When an individual indium atom adsorbed on Si(111) whose outermost atoms are each terminated by one chlorine atom is calculated with HSE06+D3(BJ)//r2SCAN+rVV10 (remark: the same calculation in r2SCAN+rVV10 missed its lab check on metal adatoms; the program warned about an electronic state; may depend on the cell and k-mesh), the adsorption energy from the free atom (negative if bound) is -1.608 eV. When a manganese adatom on gold (100) is calculated with RPBE (remark: the same calculation in r2SCAN+rVV10 missed its lab check on metal adatoms), the adsorption energy from the free atom (negative if bound) is -2.718 eV. When a nickel adatom on silver (110) is calculated with GGA-PBEsol (remark: the same calculation in r2SCAN+rVV10 missed its lab check on metal adatoms; the adatom is metastable, as it's lower once it enters or rearranges the surface), the adsorption energy from the free atom (negative if bound) is -3.894 eV. When isolated Pt_ad on Cu(110) (biaxial tension, ε = 3%) is calculated with GGA-PBEsol (remark: the same calculation in r2SCAN+rVV10 missed its lab check on metal adatoms; the adatom is metastable, as it's lower once it enters or rearranges the surface), the adsorption energy from the free atom (negative if bound) is -6.043 eV. We ran rev-vdW-DF2 on a single Co adatom on the diamond(111)–H surface at full termination, one H per top C site (remark: the same calculation in r2SCAN+rVV10 missed its lab check on metal adatoms; it has partly or wholly broken a bond of the surface) and found that its adsorption energy from the free atom (negative if bound) is -0.701 eV. We ran RPBE on an O monomer on bare TaC(100) (remark: not checked against measurements) and found that its adsorption energy from the free atom (negative if bound) is -5.930 eV. We ran rev-vdW-DF2 on a single N adatom on 1L-WS₂ (remark: not checked against measurements; the adatom is metastable, as it's lower once it enters or rearranges the surface) and found that its adsorption energy from the free atom (negative if bound) is -1.502 eV. We ran GGA-PBEsol on one Fe adatom on the H-saturated 4H-SiC(0001) surface, a single H on each topmost Si atom (remark: the same calculation in r2SCAN+rVV10 missed its lab check on metal adatoms) and found that its adsorption energy from the free atom (negative if bound) is -2.998 eV. We ran rev-vdW-DF2 on a single N_ad on clean NiSi(010) (standard Pnma setting, b shorter than a and c) (remark: not checked against measurements; the thin slab distorts; the surface is metastable, as it has a lower form) and found that its adsorption energy from the free atom (negative if bound) is -6.173 eV. We ran GGA-PBEsol on a tin adatom on rhenium (0001) (remark: the same calculation in r2SCAN+rVV10 missed its lab check on metal adatoms) and found that its adsorption energy from the free atom (negative if bound) is -4.441 eV. We ran rev-vdW-DF2 on a single Mg adatom on 1L-WSe₂ (remark: the same calculation in r2SCAN+rVV10 missed its lab check on metal adatoms) and found that its adsorption energy from the free atom (negative if bound) is -0.262 eV. We ran rev-vdW-DF2 on a single Au adatom on bare GaAs(110) (remark: the same calculation in r2SCAN+rVV10 missed its lab check on metal adatoms) and found that its adsorption energy from the free atom (negative if bound) is -2.245 eV. We ran rev-vdW-DF2 on isolated Ti adatom on an h-BN monolayer (remark: the same calculation in r2SCAN+rVV10 missed its lab check on metal adatoms) and found that its adsorption energy from the free atom (negative if bound) is -0.927 eV. We ran RPBE on a single Ga adatom on θ-TaN(0001) carrying a complete NH layer on the next N sites (remark: the same calculation in r2SCAN+rVV10 missed its lab check on metal adatoms; an idealized termination) and found that its adsorption energy from the free atom (negative if bound) is -1.667 eV. We ran GGA-PBEsol on a single Ge adatom on Pt(111) (remark: not checked against measurements) and found that its adsorption energy from the free atom (negative if bound) is -5.816 eV. We ran GGA-PBEsol on an iron adatom on zinc (0001) (remark: the same calculation in r2SCAN+rVV10 missed its lab check on metal adatoms) and found that its adsorption energy from the free atom (negative if bound) is -2.591 eV. When a single Mg adatom on bare TiN(100) is calculated with r2SCAN+rVV10 (remark: this method missed its lab check on metal adatoms; the program warned about an electronic state), the adsorption energy from the free atom (negative if bound) is -0.831 eV. We ran RPBE on a lead adatom on iridium (100) (remark: the same calculation in r2SCAN+rVV10 missed its lab check on metal adatoms) and found that its adsorption energy from the free atom (negative if bound) is -4.552 eV. When an isolated Pt adatom on a 1T-HfS₂ monolayer is calculated with r2SCAN+rVV10 (remark: this method missed its lab check on metal adatoms), the adsorption energy from the free atom (negative if bound) is -4.627 eV. When V adatom on adsorbate-free, siloxane-terminated α-quartz SiO₂(0001), single-adatom limit is calculated with rev-vdW-DF2 (remark: the same calculation in r2SCAN+rVV10 missed its lab check on metal adatoms), the adsorption energy from the free atom (negative if bound) is -0.413 eV. When a lone C adatom on W-terminated WC(0001) with nothing else adsorbed is calculated with r2SCAN+rVV10 (remark: not checked against measurements), the adsorption energy from the free atom (negative if bound) is -7.171 eV. We ran r2SCAN+rVV10 on a single Al adatom on the Al_0.75Ga_0.25 surface alloy on Al(111) (alloyed in the top layer only) (remark: this method missed its lab check on metal adatoms; the added element's arrangement is assumed) and found that its adsorption energy from the free atom (negative if bound) is -2.874 eV. When a single Si adatom on monolayer 1T-SnS2 is calculated with GGA-PBEsol (remark: not checked against measurements), the adsorption energy from the free atom (negative if bound) is -3.462 eV. We ran GGA-PBEsol on an adsorbed Au monomer on compressively strained Ti(0001) (3%, biaxial) (remark: the same calculation in r2SCAN+rVV10 missed its lab check on metal adatoms; the program warned about an electronic state; the clean slab's structure differs between functionals) and found that its adsorption energy from the free atom (negative if bound) is -4.740 eV. When a single N adatom on monolayer MoTe2 is calculated with HSE06+D3(BJ)//r2SCAN+rVV10 (remark: not checked against measurements; the adatom is metastable, as it's lower once it enters or rearranges the surface), the adsorption energy from the free atom (negative if bound) is -2.701 eV. When a Zr monomer on bare AlN(10-10) is calculated with HSE06+D3(BJ)//r2SCAN+rVV10 (remark: the same calculation in r2SCAN+rVV10 missed its lab check on metal adatoms), the adsorption energy from the free atom (negative if bound) is -4.717 eV.